Simulation summary

Task: estimate the SevenNet-0 (machine-learned potential) result for Co3GeO4 in I-42m.
Answer: elastic constant C44 12.91 GPa, Poisson's ratio from the Hill-averaged bulk and shear moduli 0.433, longitudinal sound velocity vl (polycrystalline) 4.821 km/s, shear sound speed (polycrystalline) 1.652 km/s and θD from elastic constants 242.1 K